cassiterite (tin dioxide), Al-Al pair (AlSn–AlSn), most stable configuration of each charge state | DD-r2SCAN (remark: the pair may not be bound; not checked against measurements) | lowest principal value of the elastic dipole (positive if it expands the crystal) (charge -2, Fermi level at the valence band top) -27.6 eV | middle principal value of the elastic dipole (positive if it expands the crystal) (charge -2, Fermi level at the valence band top) -17.8 eV | highest principal value of the elastic dipole (positive if it expands the crystal) (charge -2, Fermi level at the valence band top) -16.8 eV
hydroxylated h-La$_2$O$_3$(0001) with 10.0 OH nm⁻², surface O atom (bonded to H and 2 La, and to Al of the adsorbate; donating an H bond to O; 0.1 Å above the adsorbate-free surface's top heavy atom) beside the adsorbed product of the step O-H* + AlMe2(OiPr) → O-AlMe(OiPr)* + CH4, adsorption density 0.83 nm⁻² | r2SCAN on r2SCAN+rVV10 geometries (remark: one of several forms of this termination; the surface is metastable, as it has a lower form; the product may have lower forms; a little less sure, as it converged slowly) | Bader charge of O (with the core hole, counting its charge) -0.94 e
4H-silicon carbide (P6$_3$mc, No. 186), Ga-Mg pair (GaSi–MgSi), 4H polytype, charge -1, Cs symmetry, local vibrational mode: the 3rd highest of 3, mostly of atoms other than the defect's Mg, in a phonon gap | r²SCAN (remark: its lab check passed, but had no case like this; the ground state's spin is unsure) | isotope shift of the harmonic wavenumber (²⁶Mg in place of ²⁴Mg at the defect's Mg) -0.9 cm-1
bare Co(0001) surface, C atom (bonded to 3 H and Al) of intact adsorbed AlMe2Cl, adsorption density 1.19 nm⁻² | r2SCAN ΔSCF on r2SCAN+rVV10 geometries (remark: not checked against measurements; partly dissociated, with a bond stretched by over 18%; at best metastable, as a reacted form is lower) | initial-state part of the C 1s shift (relative to C bonded to 3 H and Al in gaseous AlMe2Cl, after adding the adsorbate-free surface's work function) 0.55 eV